Computed values

Compound & Method & Remark & Result \\
\hline
a-HfO$_2$ with a CaMg metal gate & r²SCAN & a learned potential made the glass; this method failed a lab check: effective work function on HfO₂ & effective metal work function 3.29 eV \\
Pt3Ti on amorphous ZrO2 & r²SCAN & a learned potential made the glass; this method failed a lab check: effective work function on HfO₂ & effective metal work function 4.66 eV \\
a-ZrO$_2$ with a Ru$_3$Ti metal gate & r²SCAN & a learned potential made the glass; this method failed a lab check: effective work function on HfO₂ & effective metal work function 4.28 eV \\
a-HfO$_2$ with an osmium metal gate & r²SCAN & a learned potential made the glass; this method failed a lab check: effective work function on HfO₂ & effective metal work function 4.40 eV \\
a-Al$_2$O$_3$ with an AlTi metal gate & r²SCAN & a learned potential made the glass; this method failed a lab check: effective work function on HfO₂ & effective metal work function 3.76 eV \\
a-ZrO$_2$ with an AgTa metal gate & r²SCAN & a learned potential made the glass; this method failed a lab check: effective work function on HfO₂ & effective metal work function 3.87 eV \\
a-HfO$_2$ with an AuPt metal gate & r²SCAN & a learned potential made the glass; this method failed a lab check: effective work function on HfO₂ & effective metal work function 5.07 eV \\
a-HfO$_2$ with an IrPt metal gate & r²SCAN & a learned potential made the glass; this method failed a lab check: effective work function on HfO₂ & effective metal work function 5.09 eV \\
a-Al$_2$O$_3$ with an AgHf metal gate & r²SCAN & a learned potential made the glass; this method failed a lab check: effective work function on HfO₂ & effective metal work function 3.82 eV \\
a-Al$_2$O$_3$ with an IrSr metal gate & r²SCAN & a learned potential made the glass; this method failed a lab check: effective work function on HfO₂ & effective metal work function 3.26 eV \\
a-HfO$_2$ with a Sb$_3$Ta metal gate & r²SCAN & a learned potential made the glass; this method failed a lab check: effective work function on HfO₂ & effective metal work function 4.55 eV \\
PtRu on amorphous ZrO2 & r²SCAN & a learned potential made the glass; this method failed a lab check: effective work function on HfO₂ & effective metal work function 4.76 eV \\
CaLa on amorphous SiO2 & r²SCAN & a learned potential made the glass & effective metal work function 3.12 eV; workfunction of the detached gate metal 2.70 eV \\
a-HfO$_2$ with a Ba$_3$Ir metal gate & r²SCAN & a learned potential made the glass; this method failed a lab check: effective work function on HfO₂ & effective metal work function 3.21 eV \\
a-HfO$_2$ with an Au$_3$Ta metal gate & r²SCAN & a learned potential made the glass; this method failed a lab check: effective work function on HfO₂ & effective metal work function 4.39 eV \\
a-ZrO$_2$ with a vanadium metal gate & r²SCAN & a learned potential made the glass; this method failed a lab check: effective work function on HfO₂ & effective metal work function 3.88 eV \\
a-Al$_2$O$_3$ with an Ir$_3$Pt metal gate & r²SCAN & a learned potential made the glass; this method failed a lab check: effective work function on HfO₂ & effective metal work function 5.20 eV \\
a-SiO$_2$ with an Au$_3$Pt metal gate & r²SCAN & a learned potential made the glass & effective metal work function 4.94 eV; workfunction of the detached gate metal 5.29 eV; work of separation with slabs frozen at the interface geometry 0.131 J m⁻² \\
a-HfO$_2$ with a trinickel aluminide metal gate & r²SCAN & a learned potential made the glass; this method failed a lab check: effective work function on HfO₂ & effective metal work function 4.02 eV \\
a-HfO$_2$ with a HfY metal gate & r²SCAN & a learned potential made the glass; this method failed a lab check: effective work function on HfO₂ & effective metal work function 3.31 eV \\
a-HfSiO$_4$ with a CoIn metal gate & r²SCAN & a learned potential made the glass; this method failed a lab check: effective work function on HfO₂ & effective metal work function 4.34 eV \\
Re on amorphous HfO2 & r²SCAN & a learned potential made the glass; this method failed a lab check: effective work function on HfO₂ & effective metal work function 4.15 eV \\
IrRh on amorphous Al2O3 & r²SCAN & a learned potential made the glass; this method failed a lab check: effective work function on HfO₂ & effective metal work function 4.90 eV \\
Pt3Al on amorphous Al2O3 & r²SCAN & a learned potential made the glass; this method failed a lab check: effective work function on HfO₂ & effective metal work function 5.00 eV \\